Simulation summary

diamond NV⁻ (back-site Si, ¹³C abundance 0.5%, ²⁹Si abundance 10%); r2SCAN broken-symmetry total energies; zero-spin state above the triplet 0.25 eV
VV⁰ (Sn+Sn+Sn cap) in 3C-SiC at strain ε = (+2, +2, +2)%; r2SCAN with broken-symmetry determinants; zero-spin state above the triplet 0.19 eV